Calculated properties

HfO2 in No. 29, N(O) center, charge +1, at a 3-fold site of O, C1 symmetry; HSE06 at r2SCAN's lattice; N–O bond length at the defect 1.511 Å